First-principles data

Calculations on Hf3SiC in Cmcm, no. 63 (element: C) with r2SCAN, harmonic yield an RMS displacement of C along one axis at 298 K (r2SCAN) of 0.063 Å.